1. Mn3W2Si(11-21) slab [P63/mmc]: r2SCAN meta-GGA surface energy σ 2.59 J/m²
2. Nb4Ta4AuAg7O24(001) slab [I4mm]: r2SCAN meta-GGA (remark: perhaps lowered by a distortion) surface energy σ 0.90 J/m²
3. Lu7Y8MnO32(1-11) slab [P1]: r2SCAN meta-GGA surface energy σ 1.14 J/m²
4. SbO5P(100) slab [C2/c]: r2SCAN meta-GGA surface energy σ 1.18 J/m²
5. Zn2Rh2B(041) slab [Cmcm]: r2SCAN meta-GGA surface energy σ 1.62 J/m²
6. Ca2Ni3Ge2 [Pmma], (102) surface, no spin: r2SCAN meta-GGA (remark: perhaps lowered by a distortion) surface energy σ 1.23 J/m²
7. Ga26SbN27 [Fm-3m], (100) surface: r2SCAN meta-GGA surface energy σ 1.04 J/m²
8. Nb2BaO6(110) slab [Pbam]: r2SCAN meta-GGA surface energy σ 0.90 J/m²
9. TiO2-II(221) slab: r²SCAN+rVV10 surface energy σ 1.42 J/m²; vs observed: TiO2 (rutile, P42/mnm): mean surface energy 2.2 J/m² (calorimetry)
10. Ga2Sr3O6(301) slab [P21]: r2SCAN meta-GGA (remark: perhaps lowered by a distortion) surface energy σ 0.80 J/m²
11. Ga20La12O47Te(1-11) slab [P1]: r2SCAN meta-GGA surface energy σ 1.02 J/m²
12. Ta2La2SrN6(103) slab [I4/mmm]: r2SCAN meta-GGA surface energy σ 1.15 J/m²
13. D8m Mo5Si3(001) slab: DFT (PBEsol) surface energy σ 2.59 J/m²
14. Na3Au2Pb [Fmm2], (010) surface: r2SCAN meta-GGA surface energy σ 0.35 J/m²
15. CoYC2(102) slab [Amm2], ISPIN = 1: r2SCAN meta-GGA surface energy σ 1.75 J/m²
16. ReZrHf14O32(001) slab [P1]: r2SCAN meta-GGA surface energy σ 1.50 J/m²